intermetallic PtCu2Al [Fm-3m], with the lattice vectors of ZrCu2Al by PBEsol => average DOS within approximately ±0.2 eV of the Fermi level 0.353 states/eV per atom, ⟨vF⟩ 9.653 10⁵ m/s, C11 75.05 GPa, C12 101.2 GPa, C44 56.00 GPa